Simulation summary

Within r2SCAN meta-GGA, MoRh [#65] is found to have a mass per unit volume of 11.25 g/cc, a mean distance to the closest neighbouring atom of 2.585 Å, a unit-cell parameter a of 6.405 Å, a b-axis length of 6.616 Å, a lattice parameter c of 2.770 Å and an average nearest-neighbor distance at the 11-coordinate Mo site of 2.716 Å.